Calculated properties

r²SCAN+rVV10 run on P213 PtAl(110) on F-43m ZnTe(110) (remark: this method failed a lab check: work of separation) finished: work per unit area to separate the interface into two free surfaces = 1.23 J/m²
HSE06 + spin-orbit coupling run on Mg0.0625Cd0.125Zn0.8125O/Mg0.375Zn0.625O heterojunction on ZnO(0001) finished: conduction band offset (Mg0.375Zn0.625O relative to Mg0.0625Cd0.125Zn0.8125O) = 0.764 eV, theoretical energy gap of Mg0.0625Cd0.125Zn0.8125O = 2.219 eV, theoretical energy gap of Mg0.375Zn0.625O = 3.341 eV
r²SCAN+rVV10 run on CaCN2(01-12) with a Sr2SnS4(100) overlayer finished: work per unit area to separate the interface into two free surfaces = 0.52 J/m², shortest nearest-neighbor distance across the interface = 2.60 Å, interface dipole potential = -0.20 eV
HSE06 with r²SCAN's spin-orbit shift run on PtTeSe/GaSe van der Waals heterostructure finished: theoretical energy gap of GaSe = 2.983 eV, theoretical energy gap of PtTeSe = 1.131 eV
r2SCAN meta-GGA run on a-ZrO2 with a crystalline Zr3AlC4 metal gate, with 2 O/nm² at the interface (remark: a learned potential made the glass) finished: vacuum WF of the gate electrode with the dielectric removed = 4.482 eV, W_sep (unrelaxed) = 4.159 J/m²
r²SCAN+rVV10 with HSE06 band edges run on YIr2(111) on BaCO3(100) (remark: this method failed a lab check: a barrier's change between two metals on one substrate) finished: Schottky barrier Φn = 2.45 eV, Schottky barrier Φp = 3.81 eV
r²SCAN+rVV10 run on AlF3(01-12) with a NiSb(10-10) overlayer (remark: this method failed a lab check: work of separation) finished: work per unit area to separate the interface into two free surfaces = 0.35 J/m²
r²SCAN+rVV10 run on hexagonal MoS2(0001) with an Al5C3N(0001) overlayer finished: work per unit area to separate the interface into two free surfaces = 0.77 J/m², shortest nearest-neighbor distance across the interface = 2.60 Å, interface dipole potential = -1.01 eV
r²SCAN+rVV10 with HSE06 band edges run on ZnGeN2(100)/monoclinic HfO2(10-1) heterojunction finished: valence band offset (ZnGeN2 relative to HfO2) = 0.84 eV, conduction band offset (ZnGeN2 relative to HfO2) = -1.56 eV
r2SCAN meta-GGA run on TiSi/InAs(110) interface finished: interfacial energy per unit area (γ_int) = 0.84 J/m²
r²SCAN+rVV10 with HSE06 band edges run on NaCl(100)/Ba2In2O5(100) heterojunction finished: valence band offset (NaCl relative to Ba2In2O5) = -1.14 eV, conduction band offset (NaCl relative to Ba2In2O5) = 3.37 eV
r²SCAN+rVV10 run on SiC(110) [F-43m] with a Nb5Se4(100) overlayer finished: shortest nearest-neighbor distance across the interface = 1.95 Å, interface dipole potential = -0.95 eV
r2SCAN meta-GGA run on NbO/InAlAs2(110) interface finished: interfacial energy per unit area (γ_int) = -0.28 J/m²
r²SCAN+rVV10 run on YScO3(001) with a Pt2B(0001) overlayer (remark: this method failed a lab check: work of separation) finished: work per unit area to separate the interface into two free surfaces = 1.94 J/m²
HSE06 + spin-orbit coupling run on In0.25Al0.75As0.9375P0.0625/In0.375Al0.625As0.5P0.5 on GaAs0.6875Sb0.3125(001) finished: conduction band offset (In0.375Al0.625As0.5P0.5 relative to In0.25Al0.75As0.9375P0.0625) = -0.051 eV, valence band offset (In0.25Al0.75As0.9375P0.0625 relative to In0.375Al0.625As0.5P0.5) = 0.094 eV, theoretical energy gap of In0.25Al0.75As0.9375P0.0625 = 1.878 eV, theoretical energy gap of In0.375Al0.625As0.5P0.5 = 1.921 eV
r2SCAN meta-GGA run on Pt(110) contact on β-Ga2O3(100) with Ga replaced by Mg at the interface, 0.94×10¹⁴ cm⁻² (remark: the reference site may not be converged; an idealized interface; this method failed its lab check on Si and Ge) finished: ΔE_seg (bulk β-Ga2O3 → interface) = -0.88 eV